DFT results

V_O with added F near the a-La2O3/a-SiO2 interface, z = 6.1 Å into amorphous La2O3, with z = 0 at interface 1 by HISS (remark: one site in one model; shallow levels aren't counted; includes a wider rearrangement of the stack) -> thermodynamically stable charge state with E_F at the valence band maximum of amorphous La2O3 3 e, defect charge state with the Fermi level at the conduction band edge of amorphous La2O3 1 e